We ran r2SCAN on K_i at the core of the vacancy-type Frank partial dislocation in Si (Fd3̄m) (Burgers vector 1/3⟨111⟩, line along ⟨110⟩, fault plane (111), core structure: 5/7 ring, with every atom fourfold, one defect per 15.4 Å of line) and found that its nearest-neighbor distance of K at the dislocation core, charge state +1 is 3.03 Å, its Löwdin atomic charge of K at the dislocation core (defect charge state +1) is 0.82 e, its separation between the most favourable binding site and the centre of the dislocation core in charge state +1 is 2.2 Å and its excess Voronoi volume of its most stable site in the clean dislocation core, for charge state +1 is 1.0 %.
We ran LAK on r²SCAN geometries on an O atom (bonded to 2 In and 2 Ga; 3.85 Å from the defect) at an O vacancy holding one H (charge -1; as H on metal; the missing O was bonded to 2 In and 1 Ga; nearest metals Ga at 1.7 Å, In at 1.8 Å, In at 2.2 Å, Ga at 3.1 Å and Ga at 3.4 Å) in amorphous indium gallium zinc oxide with an atomic ratio of In:Ga:Zn = 3:2:1 (remark: such values missed their lab check; a learned potential made the glass; it may ionize in a larger cell; metals trap two of the electrons, and in HSE06 such forms are almost never as stable as charge +1) and found that its ¹⁷O quadrupolar coupling constant C_Q is -1.96 MHz.
We ran r²SCAN on HSE06 geometries on the Ga_{Al}-Zr_{Al} associate in wurtzite AlN (charge 0, spin 1/2, about Cs symmetry, nucleus: Al with 4 N at 1.85 to 1.90 Å, 3.21 Å from the atom with the most spin, mean of 2 alike) (remark: the isotropic part lacks core polarization) and found that its ²⁷Al isotropic hyperfine coupling constant is 21.8 MHz and its ²⁷Al anisotropic hyperfine constant b (A∥ = a + 2b) is 1.45 MHz.
We ran RPBE at r²SCAN's lattice on the B_{Be}-F_{O} associate in wurtzite BeO (charge -1, C1 symmetry, atom: the defect's B, with 2 O and 2 Be as neighbours) and found that its highest local vibrational mode (LVM) frequency with only this atom allowed to move is 862 cm⁻¹.